| formula | space group | case | theory | result |
|---|---|---|---|---|
| Zn<sub>3</sub>As<sub>2</sub> | Pn-3m, no. 224 | - | PBE+D3 | N(E) within ~0.2 eV of E<sub>F</sub> 0.188 states/eV per atom |
| Li3In2Bi2 | C2/m | - | r²SCAN | N(E) within ~0.2 eV of E<sub>F</sub> 0.271 states/eV per atom |
| LaMg | Pm-3m, no. 221 | lattice parameters set to LaHg values | revPBE | N(E) within ~0.2 eV of E<sub>F</sub> 0.937 states/eV per atom; average electron speed at the Fermi level 3.910 10⁵ m/s |
| MoNaS3 | Pm-3m | 1.5 GPa | rSCAN | N(E) within ~0.2 eV of E<sub>F</sub> 0.499 states/eV per atom |